reaction 2 Co(tmeda)Cl2(g) + 13 AlH3(N(CH3)3)(g) → Co2Al9(s) + 4 AlCl(g) + 13 N(CH3)3(g) + 4 C2H4(g) + 4 HCN(g) + 51/2 H2(g), tmeda: tetramethylethylenediamine by RPBE//rev-vdW-DF2 (remark: this method missed its lab check, putting depositions too far uphill) => electronic reaction energy 4.44 eV, reaction free energy with each gas at 1 bar (200 °C) -20.95 eV, reaction free energy with each gas at 1 bar (300 °C) -25.59 eV, reaction free energy with each gas at 1 bar (400 °C) -30.27 eV